compound & system & method & remark & C_Q (e²qQ/h) of ⁷¹Ga [MHz] \\
\hline
amorphous Ga-Zn mixed oxide with a molar Ga-to-Zn ratio of 5:1 & Ga atom (bonded to 4 O; to 5 O without the defect; 2.41 Å from the defect) at an O vacancy (charge +2; the missing O was bonded to 3 Ga; nearest metals Ga at 2.2 Å, Ga at 2.4 Å, Ga at 2.5 Å, Ga at 2.5 Å and Ga at 2.8 Å) & HSE06 on r2SCAN geometries & such values missed their lab check; a learned potential made the glass; includes a lasting rearrangement of the glass & 12.8 \\